DFT-r2SCAN run on MnCo2Al (Fm-3m), vanadium-on-Mn substitution, on 1 of 8 sublattice sites (remark: doubtful) finished: ΔE_sub = -0.8 eV